Computed values

r2SCAN run on Zr₂RuZn₃ (R3̄m, No. 166), neutral missing Zn atom (v_Zn), 24-atom cell finished: mean radial shift ⟨Δr⟩ of the defect's first neighbours (negative if inward) = -0.070 Å, largest displacement of a host atom = 0.123 Å
PBEsol run on MgZnAgF5 (Cmc21) finished: conduction-band effective mass = 0.49 m₀